| Compound | Space group | System | Functional | Result | expt. |
|---|---|---|---|---|---|
| Pd3Se2 | R32 | - | PBEsol+DMFT at 600 K with a fixed double counting, paramagnetic | DMFT spectral gap in the paramagnetic state 0.0 eV; DMFT mass enhancement 1.08; Sommerfeld coefficient γ per formula unit from DMFT 5.1 mJ/(mol K²); maximum instantaneous local moment along a single axis (DMFT) 0.83 μ_B; largest screened local moment along one axis from paramagnetic DMFT 0.04 μ_B | - |
| Co2Zn | P-3m1 | double counting: fixed, kelvin: 600 | PBEsol+DMFT at 600 K with a fixed double counting, paramagnetic | DMFT spectral gap in the paramagnetic state 0.0 eV; DMFT mass enhancement 2.00; Sommerfeld coefficient γ per formula unit from DMFT 26.8 mJ/(mol K²); largest screened local moment along one axis from paramagnetic DMFT 0.70 μ_B; maximum instantaneous local moment along a single axis (DMFT) 1.55 μ_B | - |
| Ru2CrMg | Fm-3m | double counting: fixed, bands: pbesol, kelvin: 600 | PBEsol+DMFT at 600 K with a fixed double counting, paramagnetic | DMFT spectral gap in the paramagnetic state 0.0 eV; DMFT mass enhancement 1.30; Sommerfeld coefficient γ per formula unit from DMFT 6.7 mJ/(mol K²); largest screened local moment along one axis from paramagnetic DMFT 0.40 μ_B; maximum instantaneous local moment along a single axis (DMFT) 2.08 μ_B | - |
| Sn2Ti6O | I4/mmm | - | r²SCAN+DMFT at 600 K with a fixed double counting, paramagnetic | DMFT spectral gap in the paramagnetic state 0.0 eV; DMFT mass enhancement 1.38; instantaneous on-site magnetic moment m_inst (DMFT) 1.65 μ_B; long-time local moment from DMFT 0.32 μ_B | - |
| CrHfCa2C2N2 | P6_3/mmc | u: 5.5, j: 0.64, double counting: fixed, bands: r2scan, kelvin: 600 | r²SCAN+DMFT at 600 K with U = 5.5 eV, J = 0.64 eV and a fixed double counting, paramagnetic | DMFT spectral gap in the paramagnetic state 0.0 eV; largest screened local moment along one axis from paramagnetic DMFT 0.61 μ_B; maximum instantaneous local moment along a single axis (DMFT) 1.94 μ_B | - |
| D019 AlTi3 | - | - | PBEsol+DMFT at 600 K with a fixed double counting, paramagnetic | DMFT spectral gap in the paramagnetic state 0.0 eV; DMFT mass enhancement 1.23; Sommerfeld coefficient γ per formula unit from DMFT 7.5 mJ/(mol K²); maximum instantaneous local moment along a single axis (DMFT) 1.67 μ_B; largest screened local moment along one axis from paramagnetic DMFT 0.17 μ_B | band gap 0 eV (metallic, no gap) |
| CoFeSi | Pnma | - | PBEsol+DMFT at 600 K with a fixed double counting, paramagnetic | DMFT spectral gap in the paramagnetic state 0.0 eV; DMFT mass enhancement 2.10; Sommerfeld coefficient γ per formula unit from DMFT 26.5 mJ/(mol K²); maximum instantaneous local moment along a single axis (DMFT) 1.95 μ_B; largest screened local moment along one axis from paramagnetic DMFT 1.02 μ_B | - |
| Mn2NbC2 | P-3 | double counting: fixed, bands: r2scan, kelvin: 600 | r²SCAN+DMFT at 600 K with a fixed double counting, paramagnetic | DMFT spectral gap in the paramagnetic state 0.0 eV; largest screened local moment along one axis from paramagnetic DMFT 0.84 μ_B; maximum instantaneous local moment along a single axis (DMFT) 2.11 μ_B | - |